Q: What does r2SCAN+rVV10 give for the reaction [C4H7O]* + Mo(NtBu)2(NMe2)2 → NMe2* + [C4H7O]Mo(NtBu)2(NMe2)* (Mo(NtBu)2(NMe2)2 = bis(tert-butylimido)bis(dimethylamido)molybdenum) at a full inhibitor layer of butanal (bound by butanal → C4H7O* + ½ H2; 4.0 per nm²) on bare W(110) (1.48 nm² cell)?
A: The transition-state Bader charge of the reacting W atom is 0.53 e, the transition-state Bader charge of the reacting O atom is -1.22 e, the transition-state Bader charge of the reacting Mo atom is 2.29 e and the transition-state Bader charge of the reacting N atom is -1.17 e.